Calculations on interstitial O at the (103)[010] symmetric tilt grain boundary in C11b WSi2 (areal solute density 1/1.00 nm⁻²) with RPBE (remark: not checked against measurements) yield a ground-state-site segregation energy from an interstitial site in bulk WSi2 (negative if energetically favourable) of -1.36 eV.